compound  symmetry  case  functional  remark  result
Lu4YLaN6  C2  -  HSE  -  theoretical bandgap energy 0.97 eV
Mg7Sb  Fm-3m  Cd substituting for Mg (next to 12 Mg), 1 in 28  MS2  doubtful: it includes the strain energy of another functional's geometry  ΔE_sub -0.35 eV
HgZnGe2P2As2  P1  -  MACE-MPA-0 (machine-learned potential)  -  cell volume per atom 23.1 Å³ per atom
GaNi2Sc3  P4/mmm  (110) slab, 4.5 Å thick layer  LDA  -  E_vac − E_F 3.46 eV